Calculated properties

NiB in Cmcm, -4.5% uniaxial strain along [010], other dimensions held / HSE06 hybrid DFT (remark: without LO-TO splitting) / highest optical phonon frequency at Γ: 839 cm⁻¹
Ca<sub>2</sub>Nb<sub>2</sub>O<sub>7</sub> (calcium pyroniobate) in C2/m / DFT-LDA / computed lowest direct band-gap energy E<sub>dir</sub>: 4.145 eV